{"formula": "tetragonal GaPt2ScSr", "sg": "#119", "xc": "DFT-r2SCAN", "4p-projected electron count per Ga site in the occupied bands": 2.4, "DOS-weighted average of E − EF over occupied Ga 4p states [eV]": -3.12}
{"formula": "monoclinic C4H8ClN", "sg": "#14", "xc": "r2SCAN+rVV10", "2p-projected electron count per C site in the occupied bands": 2.9, "carbon 2p band centre (filled states only, valence band top at zero) [eV]": -3.89, "1s-projected electron count per H site in the occupied bands": 0.6, "hydrogen 1s band centre (filled states only, valence band top at zero) [eV]": -5.72, "2p-projected electron count per N site in the occupied bands": 3.9, "nitrogen 2p band centre (filled states only, valence band top at zero) [eV]": -6.95}
{"formula": "rhombohedral C2F6MgO6S2", "sg": "#148", "xc": "r2SCAN+rVV10", "2p-projected electron count per C site in the occupied bands": 1.6, "carbon 2p band centre (filled states only, valence band top at zero) [eV]": -7.55, "3p-projected electron count per S site in the occupied bands": 1.6, "sulfur 3p band centre (filled states only, valence band top at zero) [eV]": -6.41, "2p-projected electron count per O site in the occupied bands": 4.9, "oxygen 2p band centre (filled states only, valence band top at zero) [eV]": -2.55}
{"formula": "orthorhombic CH3N5OZn", "sg": "#57", "xc": "r2SCAN+rVV10", "3d-projected electron count per Zn site in the occupied bands": 9.9, "zinc 3d band centre (filled states only, valence band top at zero) [eV]": -4.87, "2p-projected electron count per C site in the occupied bands": 2.0, "carbon 2p band centre (filled states only, valence band top at zero) [eV]": -6.90, "2p-projected electron count per O site in the occupied bands": 5.3, "oxygen 2p band centre (filled states only, valence band top at zero) [eV]": -3.51}
{"formula": "orthorhombic Ba2PtSn3", "sg": "#25", "xc": "DFT-r2SCAN", "5p-projected electron count per Ba site in the occupied bands": 6.0, "DOS-weighted average of E − EF over occupied Ba 5p states [eV]": -13.81, "5d-projected electron count per Pt site in the occupied bands": 9.3, "DOS-weighted average of E − EF over occupied Pt 5d states [eV]": -2.83, "5s-projected electron count per Sn site in the occupied bands": 1.5, "DOS-weighted average of E − EF over occupied Sn 5s states [eV]": -7.39}
{"formula": "C6H8BrNO", "sg": "P21/c", "xc": "r2SCAN+rVV10", "2p-projected electron count per N site in the occupied bands": 3.9, "nitrogen 2p band centre (filled states only, valence band top at zero) [eV]": -8.14, "4p-projected electron count per Br site in the occupied bands": 5.7, "bromine 4p band centre (filled states only, valence band top at zero) [eV]": -0.97}
{"formula": "hexagonal AlHf3Sb2Zr3", "sg": "#189", "xc": "DFT-r2SCAN", "5s-projected electron count per Sb site in the occupied bands": 1.4, "DOS-weighted average of E − EF over occupied Sb 5s states [eV]": -10.35, "5p-projected electron count per Sb site in the occupied bands": 3.7, "DOS-weighted average of E − EF over occupied Sb 5p states [eV]": -3.67}
{"formula": "rhombohedral F6NiSr", "sg": "#148", "xc": "r2SCAN+U", "3d-projected electron count per Ni site in the occupied bands": 7.7, "nickel 3d band centre (filled states only, valence band top at zero) [eV]": -3.41, "2p-projected electron count per F site in the occupied bands": 5.6, "fluorine 2p band centre (filled states only, valence band top at zero) [eV]": -1.53}
{"formula": "cubic perovskite CdCl3Cs", "xc": "r2SCAN+rVV10", "5p-projected electron count per Cs site in the occupied bands": 6.0, "cesium 5p band centre (filled states only, valence band top at zero) [eV]": -5.91, "4d-projected electron count per Cd site in the occupied bands": 10, "cadmium 4d band centre (filled states only, valence band top at zero) [eV]": -6.73, "3p-projected electron count per Cl site in the occupied bands": 5.7, "chlorine 3p band centre (filled states only, valence band top at zero) [eV]": -1.26}
{"formula": "Cs5Re3S7", "sg": "Cm", "xc": "r2SCAN+rVV10", "5p-projected electron count per Cs site in the occupied bands": 6.0, "cesium 5p band centre (filled states only, valence band top at zero) [eV]": -8.75, "5d-projected electron count per Re site in the occupied bands": 5.5, "rhenium 5d band centre (filled states only, valence band top at zero) [eV]": -3.29, "3p-projected electron count per S site in the occupied bands": 4.8, "sulfur 3p band centre (filled states only, valence band top at zero) [eV]": -2.48}
{"formula": "trigonal AuFeSn2", "sg": "#164", "xc": "DFT-r2SCAN", "5p-projected electron count per Sn site in the occupied bands": 2.8, "DOS-weighted average of E − EF over occupied Sn 5p states [eV]": -3.31}
{"formula": "cubic Br6I2MnNa6", "sg": "#225", "xc": "r2SCAN+U+rVV10", "3d-projected electron count per Mn site in the occupied bands": 5.2, "manganese 3d band centre (filled states only, valence band top at zero) [eV]": -3.02, "5p-projected electron count per I site in the occupied bands": 5.7, "iodine 5p band centre (filled states only, valence band top at zero) [eV]": -1.31, "4p-projected electron count per Br site in the occupied bands": 5.7, "bromine 4p band centre (filled states only, valence band top at zero) [eV]": -1.55}